DFT results

## Fe4NbPt5 (space group P4/mmm)
DFT (r2SCAN) results
Nb-site Vzz: -2.43 ×10²¹ V/m²
EFG asymmetry (Nb): 0.00
Nb quadrupolar coupling constant CQ (absolute value): 18.8 MHz
position of the highest-frequency peak in the niobium NQR spectrum: 3.13 MHz

## CeK3S6Tb2 (space group C2/m)
r2SCAN+rVV10 results
formation enthalpy: -2.18 eV atom⁻¹